Calculated properties

| compound | symmetry | system | theory | remark | energy change of the overall reaction per etched atom [eV] |
|---|---|---|---|---|---|
| crystalline AlF<sub>3</sub> | R-3c | etch reaction AlF3(s) + 2 Htfac(g) → AlF(tfac)2(g) + 2 HF(g) (tfac = trifluoroacetylacetonate) | ωB97M-V//r2SCAN+rVV10 | only r2SCAN+rVV10 has a lab check's verdict | 2.10 |
| fluorinated monoclinic ZrO<sub>2</sub>(-111) surface at a F coverage of 18.0 nm⁻² | - | reaction Zr* + 4 F* + 2 Hdmae(g) → Zr vacancy + ZrF2(dmae)2(g) + 2 HF(g) (dmae = 2-dimethylaminoethoxide) at a top Zr atom (originally bonded to 6 F; already out on the surface, 6.4 Å from its lattice site), surface: rebuilt, cell area: 1.33 nm² | ωB97M-V//r2SCAN+rVV10 | r2SCAN+rVV10 missed its lab check on which materials etch; the surface has many rebuilt forms, and lower ones may exist; the surface is metastable, as it has a lower form | 2.18 |
| (10-10) LaCl<sub>3</sub> surface | - | reaction La* + 3 Cl* + DME(g) → La vacancy + LaCl3(DME)(g) (DME = 1,2-dimethoxyethane) at a top La atom (originally bonded to 8 Cl), cell area 1.96 nm² | HSE06-D3(BJ)//r2SCAN+rVV10 | not checked against measurements | 3.30 |
| fivefold-coordinated site on GaF<sub>3</sub>(01-12) | - | reaction Ga* + 3 F* + THF(g) → Ga vacancy + GaF3(THF)(g) at a top Ga atom (originally bonded to 5 F), cell area 2.01 nm² | HSE06-D3(BJ)//r2SCAN+rVV10 | not checked against measurements | 2.87 |
| β-ZrF4(100) with one added ZrF4 unit | - | reaction Zr* + 4 F* + Hacnac(g) → ZrF3(acnac)(g) + HF(g) (acnac = 4-iminopent-2-en-2-olate) at the added Zr atom (originally bonded to 6 F), 1.54 nm² cell | r2SCAN+rVV10 | this method missed its lab check on which materials etch | 1.88 |